Simulation summary

Q: What does r²SCAN give for ZrVGe (P4/nmm, #129)?
A: The formation enthalpy is -0.76 eV atom⁻¹.